Simulation summary

crystal, system, method, remark, net number of Hf atoms deposited per unit area per cycle at 100 °C [atoms/nm²], net number of Si atoms deposited per unit area per cycle at 100 °C [atoms/nm²], net number of Hf atoms deposited per unit area per cycle at 200 °C [atoms/nm²], net number of Si atoms deposited per unit area per cycle at 200 °C [atoms/nm²], net number of Hf atoms deposited per unit area per cycle at 300 °C [atoms/nm²], net number of Si atoms deposited per unit area per cycle at 300 °C [atoms/nm²]
"thermal ALD of HfSi on Si-terminated HfSi(210) (axes b < c < a) from Hf(N(CH3)2)3Cp, then SiH3Cl", "doses: 10 Pa for 2 s then 100 Pa for 10 s, with 5 s purges", a mean-field microkinetic model on rev-vdW-DF2 (worse than guessing on published processes), "this model missed its lab check; the model has no sink for the precursor's carbon, so any that stays limits growth; no growth of HfSi, with solid SiC favoured; that may be false, as this functional puts deposition too far uphill", 0.00, 0.00, 0.00, 0.00, 0.00, 0.00